Simulation summary

## BiPd3Ca2 [No. 166]
r2SCAN+SOC results
remark: doubtful: it includes the strain energy of another functional's geometry
ΔEf: -0.66 eV atom⁻¹